First-principles data

At the ωB97M-V/C-PCM//B3LYP-D4 level, the aqueous cleavage of the Si-O bond of Si(CH3)3-OSiH3 (a cluster model of a low-k organosilicate) by water (helped by H2PO4⁻) (3 further explicit waters, etchant at 1 mol/L, direct path with no adduct) (remark: this method missed its lab check) shows a Gibbs free energy of the reactant complex relative to the separated reactants at 25 °C of 27.3 kJ mol⁻¹, a G(TS) − G(separated reactants) at 25 °C for forming Si-O, breaking Si-O and transferring 4 H of 151.2 kJ mol⁻¹ and a free energy of the product complex with respect to the isolated reactants at 25 °C of 34.6 kJ mol⁻¹.
According to r2SCAN-D4/SMD//B3LYP-D4, zinc–oxygen bond breaking in Zn(OH)(H2O)2–OGa(OH)2(H2O) on reaction with H3PO4 in water (cluster model of an oxide of indium, gallium, zinc or tin, for example IGZO or ITO) (3 further explicit waters, etchant at 1 mol/L, a path on which the metal first binds the new group) (remark: this method missed its lab check; includes the metal's uptake of water; the metal may hold too few waters; forms with a further bridge, which can be much lower, were left out) has a Gibbs free energy of the reactant complex relative to the separated reactants at 25 °C of -54.5 kJ mol⁻¹, a G(TS1) − G(separated reactants) for Zn–O formation at 25 °C of -38.7 kJ mol⁻¹, an intermediate free energy referenced to the free reactants (bond not yet broken, entering group other than water bonded to the metal, 25 °C) of -69.3 kJ mol⁻¹, a Gibbs energy at 25 °C of the second transition state, where the zinc–oxygen bond breaks, referenced to infinitely separated reactants of -54.4 kJ mol⁻¹ and a free energy of the product complex with respect to the isolated reactants at 25 °C of -58.0 kJ mol⁻¹.
According to ωB97M-V/SMD//B3LYP-D4, the cleavage of the B–O bond in the borosilicate glass model cluster B(OH)2-OSi(OH)3 by aqueous HF (3 further explicit waters, etchant at 1 mol/L, associative path) (remark: this method missed its lab check) has a Gibbs free energy of the reactant complex relative to the separated reactants at 25 °C of 15.6 kJ mol⁻¹, a Gibbs free energy of the first transition state (B-F bond formation and H transfer) relative to the separated reactants at 25 °C of 50.6 kJ mol⁻¹, a G(first intermediate, adduct) − G(separated reactants) at 25 °C of 22.0 kJ mol⁻¹, a Gibbs free energy of the second intermediate (adduct) relative to the separated reactants at 25 °C of 32.5 kJ mol⁻¹, a free energy of the third transition state (B-O bond breaking) with respect to the isolated reactants at 25 °C of 38.4 kJ mol⁻¹ and a free energy of the product complex with respect to the isolated reactants at 25 °C of 13.1 kJ mol⁻¹.
At the PBE0-D3(BJ)/SMD//B3LYP-D4 level, the aqueous cleavage of the Si-O bond of Si(OH)2-O in the ring Si(OH)2O(Si(OH)2O)3 (a cluster model of SiO2) by water (3 further explicit waters, in pure water, associative path) (remark: this method missed its lab check) shows a Gibbs free energy of the reactant complex relative to the separated reactants at 25 °C of -16.6 kJ mol⁻¹, a G(TS1) − G(separated reactants) for Si–O formation at 25 °C of 42.4 kJ mol⁻¹, a G(first intermediate, adduct) − G(separated reactants) at 25 °C of 36.3 kJ mol⁻¹, a Gibbs free energy of the second intermediate (adduct) relative to the separated reactants at 25 °C of 63.8 kJ mol⁻¹, a Gibbs energy ΔG of transition state 3 (hydrogen transfer step) with respect to infinitely separated reactants at 25 °C of 70.3 kJ mol⁻¹ and a Gibbs energy ΔG at 25 °C of the third intermediate (an adduct) referenced to infinitely separated reactants of 64.5 kJ mol⁻¹.
At the ωB97M-V/SMD//B3LYP-D4 level, water attack on cluster-modeled SiO2 (Si(OSiH3)2(OCH3)-OSiH3) with Si-O bond rupture in aqueous solution (3 further explicit waters, in pure water, associative path) (remark: this method missed its lab check) shows a Gibbs free energy of the reactant complex relative to the separated reactants at 25 °C of 20.0 kJ mol⁻¹, a G(TS1) − G(separated reactants) for Si–O formation at 25 °C of 59.0 kJ mol⁻¹, a G(first intermediate, adduct) − G(separated reactants) at 25 °C of 56.0 kJ mol⁻¹, a Gibbs free energy of the second intermediate (adduct) relative to the separated reactants at 25 °C of 84.3 kJ mol⁻¹, a Gibbs energy ΔG at 25 °C of the third intermediate (an adduct) referenced to infinitely separated reactants of 72.1 kJ mol⁻¹ and a Gibbs free energy of the fourth intermediate (adduct) relative to the separated reactants at 25 °C of 72.3 kJ mol⁻¹.
At the ωB97M-V/SMD//B3LYP-D4 level, the aqueous cleavage of the Si-Sb bond of SiH2(OH)-SbH2 (a cluster model of antimony-doped silicon) by HF2⁻ (3 further explicit waters, etchant at 1 mol/L, associative path) (remark: this method missed its lab check) shows a Gibbs free energy of the reactant complex relative to the separated reactants at 25 °C of 16.2 kJ mol⁻¹, a G(first intermediate, adduct) − G(separated reactants) at 25 °C of 31.9 kJ mol⁻¹, a relative Gibbs energy ΔG of INT2 (bond cleaved, incoming group bound to the central atom, 25 °C, separated reactants as zero) of 12.9 kJ mol⁻¹, a Gibbs energy ΔG of transition state 3 (hydrogen transfer step) with respect to infinitely separated reactants at 25 °C of 29.2 kJ mol⁻¹ and a free energy of the product complex with respect to the isolated reactants at 25 °C of -81.6 kJ mol⁻¹.
According to PBE0-D3(BJ)/SMD//B3LYP-D4, the acid hydrolysis of the Si–F bond in Si(SiH3)3–F (a cluster model of halogen-etched silicon) by H3O⁺ in aqueous solution (no further explicit waters, etchant at 1 mol/L, direct path with no adduct) (remark: this method missed its lab check; with so few waters the separated reactants lie too high, so the etchant seems too reactive) has a Gibbs free energy of the reactant complex relative to the separated reactants at 25 °C of 17.7 kJ mol⁻¹, a free energy of activation (ΔG‡) measured from the separate reactants for Si-F bond rupture accompanied by Si-O bond formation and hydrogen transfer at 25 °C of 180.7 kJ mol⁻¹ and a free energy of the product complex with respect to the isolated reactants at 25 °C of 65.0 kJ mol⁻¹.
According to ωB97M-V/C-PCM//B3LYP-D4, the oxidation of the Ge–Si bond in the SiGe cluster model Ge(OH)3-SiH3 by H2O2 in aqueous solution (3 further explicit waters, etchant at 1 mol/L, multistep oxidation) (remark: this method missed its lab check) has a Gibbs free energy of the reactant complex relative to the separated reactants at 25 °C of 13.6 kJ mol⁻¹, a relative Gibbs free energy of TS1 (Si-O bond forming and 2 H transfers, 25 °C, separated reactants set to zero) of 70.8 kJ mol⁻¹, a free energy ΔG of the first reaction intermediate (scissile bond intact) relative to the separate reactants at 25 °C of 69.9 kJ mol⁻¹, a free-energy change from the separated reactants to the second transition state (Ge–Si bond scission accompanied by hydrogen transfer) at 25 °C of 76.7 kJ mol⁻¹, a relative Gibbs free energy of intermediate 2 at 25 °C (bond broken and not replaced, separated reactants = 0) of -27.1 kJ mol⁻¹ and a free energy of the third transition state (Si–O bond forming, hydrogen transfer) with respect to the isolated reactants at 25 °C of 32.3 kJ mol⁻¹.
At the LC-ωPBE-D3(BJ)/SMD//B3LYP-D4 level, Ge-Ge bond cleavage in Ge(GeH3)2F-GeH3 (a cluster model of germanium) by HF2⁻ in aqueous solution (3 further explicit waters, etchant at 1 mol/L, associative path) (remark: this method missed its lab check) shows a Gibbs free energy of the reactant complex relative to the separated reactants at 25 °C of 25.5 kJ mol⁻¹, a G(first intermediate, adduct) − G(separated reactants) at 25 °C of 35.4 kJ mol⁻¹, a relative Gibbs energy ΔG of INT2 (bond cleaved, incoming group bound to the central atom, 25 °C, separated reactants as zero) of 145.2 kJ mol⁻¹ and a free energy of the product complex with respect to the isolated reactants at 25 °C of 15.3 kJ mol⁻¹.
According to ωB97M-V/C-PCM//B3LYP-D4, Si-C bond breaking by acid hydrolysis (H3O⁺, aqueous) in the SiF3-CH3 cluster model of a low-dielectric-constant organosilicate (6 further explicit waters, etchant at 1 mol/L, associative path) (remark: this method missed its lab check; probably too high, as the hydronium must stay beside the bond) has a Gibbs free energy of the reactant complex relative to the separated reactants at 25 °C of 36.9 kJ mol⁻¹, a Gibbs free energy of the first transition state (Si-O bond formation and H transfer) relative to the separated reactants at 25 °C of 73.6 kJ mol⁻¹, a relative Gibbs energy of the intermediate adduct (25 °C, separated reactants taken as zero) of 76.5 kJ mol⁻¹, a ΔG of TS2 vs. separated reactants (Si–C cleavage + H transfer, 25 °C) of 169.2 kJ mol⁻¹ and a free energy of the product complex with respect to the isolated reactants at 25 °C of -47.3 kJ mol⁻¹.
According to PBE0-D3(BJ)/SMD//B3LYP-D4, the oxidation of the In–P bond in the InP cluster model In(OH)2(H2O)-PH2 by Br2 in aqueous solution (3 further explicit waters, etchant at 1 mol/L) (remark: this method missed its lab check; includes the metal's uptake of water; the metal may hold too few waters) has a Gibbs free energy of the reactant complex relative to the separated reactants at 25 °C of -1.2 kJ mol⁻¹ and a free energy of the product complex with respect to the isolated reactants at 25 °C of -290.8 kJ mol⁻¹.
At the ωB97M-V/SMD//B3LYP-D4 level, the aqueous cleavage of the Si-N bond of Si(OH)3-N(SiH3)2 (a cluster model of silicon nitride) by F⁻ (3 further explicit waters, etchant at 1 mol/L, associative path) (remark: this method missed its lab check) shows a Gibbs free energy of the reactant complex relative to the separated reactants at 25 °C of 11.8 kJ mol⁻¹, a G(TS1) − G(separated reactants) for Si–F formation at 25 °C of 37.1 kJ mol⁻¹, a G(first intermediate, adduct) − G(separated reactants) at 25 °C of 24.1 kJ mol⁻¹, a G(TS2) − G(separated reactants) for H transfer at 25 °C of 80.1 kJ mol⁻¹, a Gibbs free energy of the second intermediate (adduct) relative to the separated reactants at 25 °C of 75.8 kJ mol⁻¹ and a free energy of the product complex with respect to the isolated reactants at 25 °C of 5.3 kJ mol⁻¹.